Formula & Symmetry & Case & Functional & Result \\
\hline
tetragonal La₅YIn₂N₂ & I4/mmm & - & SevenNet-0 (machine-learned potential) & shear modulus (Hill average) 23.37 GPa; Young's modulus (Hill average) 63.15 GPa; elastic constant C11 93.58 GPa; elastic constant C12 60.09 GPa; elastic constant C13 51.58 GPa; elastic constant C33 125.8 GPa \\
orthorhombic Ge₂Sn₄SiC & Amm2 & - & HISS & calculated band gap 0.00 eV \\
trigonal In₂Ga₂As₃Sb & P3m1 & -0.5% biaxial strain in the (0001) plane & r²SCAN & strain normal to the (0001) plane 0.213 % \\
SrNiCuSi & R3m & - & HSE06 & calculated band gap 0.00 eV \\